{"compound": "Zn2STe", "space_group": "R3m", "method": "Stillinger-Weber (force field)", "arithmetic mean of the Voigt and Reuss shear moduli [GPa]": 36.49, "isotropic Young's modulus in the Voigt–Reuss–Hill (VRH) scheme [GPa]": 97.05, "C11 [GPa]": 175.3, "C12 [GPa]": 85.67, "C13 [GPa]": 58.39, "C33 [GPa]": 123.1}
{"compound": "AlIn2P2Sb", "space_group": "I-4m2", "method": "PBE", "arithmetic mean of the Voigt and Reuss shear moduli [GPa]": 28.49, "isotropic Young's modulus in the Voigt–Reuss–Hill (VRH) scheme [GPa]": 73.08, "C11 [GPa]": 103.8, "C12 [GPa]": 25.03, "C13 [GPa]": 42.41}
{"compound": "Ruddlesden-Popper Ba2PbO4", "space_group": "I4/mmm", "method": "CHGNet 0.3.0 (machine-learned potential)", "arithmetic mean of the Voigt and Reuss shear moduli [GPa]": 31.95, "isotropic Young's modulus in the Voigt–Reuss–Hill (VRH) scheme [GPa]": 85.24, "C11 [GPa]": 136.6, "C12 [GPa]": 43.79, "C13 [GPa]": 65.25, "C33 [GPa]": 154.1}
{"compound": "Pb8S6SeTe", "space_group": "R-3m", "method": "PET-OMAD-S (machine-learned potential)", "arithmetic mean of the Voigt and Reuss shear moduli [GPa]": 25.28, "isotropic Young's modulus in the Voigt–Reuss–Hill (VRH) scheme [GPa]": 65.11, "C11 [GPa]": 84.53, "C12 [GPa]": 27.65, "C13 [GPa]": 42.15, "C33 [GPa]": 67.61}
{"compound": "CdMg2AsCl3", "space_group": "P4/mmm", "method": "PBE", "arithmetic mean of the Voigt and Reuss shear moduli [GPa]": 27.79, "isotropic Young's modulus in the Voigt–Reuss–Hill (VRH) scheme [GPa]": 70.10, "C11 [GPa]": 86.39, "C12 [GPa]": 22.75, "C13 [GPa]": 30.39, "C33 [GPa]": 104.2}
{"compound": "SnGe4Si", "space_group": "P21", "method": "MACE-MPA-0 (machine-learned potential)", "arithmetic mean of the Voigt and Reuss shear moduli [GPa]": 34.81, "isotropic Young's modulus in the Voigt–Reuss–Hill (VRH) scheme [GPa]": 88.41, "Poisson's ratio νH in the Hill approximation": 0.270, "empirically estimated Vickers hardness [GPa]": 5.256, "polycrystalline P-wave velocity [km s⁻¹]": 4.738, "polycrystalline transverse sound velocity [km s⁻¹]": 2.660}
{"compound": "TiRuIrAl", "space_group": "P4mm", "method": "PET-OMat-S (machine-learned potential)", "arithmetic mean of the Voigt and Reuss shear moduli [GPa]": 108.4, "isotropic Young's modulus in the Voigt–Reuss–Hill (VRH) scheme [GPa]": 278.2, "C11 [GPa]": 333.2, "C12 [GPa]": 167.6, "C13 [GPa]": 132.1, "C33 [GPa]": 391.9}
{"compound": "SnGeSi6", "space_group": "R3m", "method": "LDA", "arithmetic mean of the Voigt and Reuss shear moduli [GPa]": 56.82, "isotropic Young's modulus in the Voigt–Reuss–Hill (VRH) scheme [GPa]": 139.4, "C11 [GPa]": 167.7, "C12 [GPa]": 47.90, "C13 [GPa]": 39.83}